Task: estimate the PBE0-D3(BJ)//ωB97X-D3(BJ) result for gaseous Hf(NMe2)3(OH) (name: tris(dimethylamido)(hydroxo)hafnium) (remark: not checked against measurements; more diffuse functions might bind the anion more; the ion is at best metastable).
Answer: adiabatic electron affinity EA_ad -0.54 eV and VDE of the anion 0.32 eV

Task: estimate the r2SCAN+rVV10//rev-vdW-DF2 result for CH$_{3}$CCH$_{2}$(a) → CH$_{3}$CCH(a) + H(a) on the Mo(110) facet (remark: not checked against measurements).
Answer: reaction energy at infinite separation of the adsorbed species -1.29 eV

Q: What does RPBE give for the bcc W/fcc Rh heterointerface with W(110) ∥ Rh(111) as the contact planes (listed from the bottom up, matched at 5:6 surface cells, strained by up to 1.9%, each crystal's close-packed rows turned from the last one's by 19°) (remark: the same calculation in r2SCAN missed its lab check; an idealized interface; a lower structure may exist)?
A: The work of adhesion between bottom W and top Rh is 4.47 J m⁻².

Task: estimate the HISS result for interstitial F in amorphous In-Ga-Zn oxide (In:Ga:Zn = 4:1:1) (at a site where it rests at charge -1 as a fluoride ion, with F bonded to Zn at 2.00 Å, Ga at 2.04 Å, Fermi level at the conduction band minimum, against ½F2) (remark: a learned potential made the glass; not checked against measurements; one site in one model).
Answer: formation energy in charge state -1 -3.26 eV

Q: What does a collision-limit estimate on r2SCAN-D4//PBE0-D3(BJ) give for the gas-phase reaction ZnHCl → ZnH + Cl (remark: not checked against measurements)?
A: The log10 of an upper bound on the high-pressure rate constant in s⁻¹ at 200 °C is -33.5, the log10 of an upper bound on the high-pressure rate constant in s⁻¹ at 300 °C is -24.8 and the log10 of an upper bound on the high-pressure rate constant in s⁻¹ at 400 °C is -18.7.

Task: estimate the DFT-r2SCAN result for interstitial H in amorphous InGaZnO4 of low density (5.53 g/cm³) (charge -1, as a hydroxyl whose O is bonded to Zn at 2.02 Å, Zn at 2.06 Å, Zn at 2.10 Å, with the next O 2.63 Å from H) (remark: a learned potential made the glass; this method's wavenumbers just missed their lab check).
Answer: harmonic ν(O-H) 3644 1/cm, interatomic distance of the O–H bond 0.972 Å and Bader charge of the hydrogen atom 0.59 e

Q: What does r2SCAN+rVV10 give for Ce-doped polar orthorhombic ZrO$_{2}$ (Pca2₁) with Ce on 6.25% of cation sites ((111) film at -3% biaxial strain, one quasi-random Zr30Ce2O64 cell, uniform polarization reversal with oxygen crossing the cation planes, through Pbcm) (remark: not checked against measurements)?
A: The energy barrier for polarization reversal is 102.1 meV per formula unit, the energy of the switched state referenced to the as-built state, dopants staying on the same sites is 7.5 meV per formula unit, the P$_{s}$ along c (ΔP/2) is 65.2 μC cm⁻² and the spontaneous polarization along the film normal is 39.4 μC cm⁻².

Q: What does HSE06 ΔSCF on r2SCAN geometries give for Zr substituting for Ge in rutile GeO$_{2}$ (charge 0, atom: Ge with 6 O at 1.86 to 1.92 Å, 2.9 Å from the defect) (remark: such values missed their lab check)?
A: The Ge 2p BE shift vs. pristine crystal is -0.08 eV.